According to GGA-PBEsol, the (10-11) surface of Y3SiN2 (space group P63/mmc) has a surface formation energy of 1.37 J/m². At the r2SCAN+rVV10 level, a (30-34)-oriented hexagonal CaAs surface (space group P-62m) shows a surface formation energy of 1.01 J/m². According to r²SCAN, a (111)-oriented tetragonal NiPdGe surface (space group P4/nmm) (NSP calculation) has a surface formation energy of 1.37 J/m². According to r²SCAN, the (102) surface of Ba3PdZn2 (space group Pnma) has a surface formation energy of 0.41 J/m². At the r²SCAN level, a (010)-oriented orthorhombic TaMo surface (space group Cmmm) shows a surface formation energy of 2.72 J/m². According to r2SCAN+U+rVV10, a (010)-oriented orthorhombic CuMnVO4 surface (space group Cmcm) has a surface formation energy of 0.72 J/m². At the r²SCAN level, a (100)-oriented orthorhombic La2S3 surface (space group Pnma) shows a surface formation energy of 0.49 J/m². At the r²SCAN level, a (101)-oriented tetragonal TaMo4Si3 surface (space group I4/mcm) shows a surface formation energy of 2.28 J/m². At the GGA-PBEsol level, a (011)-oriented orthorhombic YRhO3 surface (space group Pnma) (remark: may be polar) shows a surface formation energy of 1.92 J/m². At the r²SCAN level, a (21-34)-oriented rhombohedral Ca3TaO6 surface (space group R-3) (remark: perhaps lowered by a distortion) shows a surface formation energy of 0.65 J/m². At the r²SCAN level, a (213)-oriented orthorhombic ZrVFe surface (space group Amm2) shows a surface formation energy of 2.25 J/m². At the r²SCAN level, the (011) surface plane of orthorhombic Hf8Sn7O28(CO4) (space group Fmmm) shows a surface formation energy of 0.38 J/m².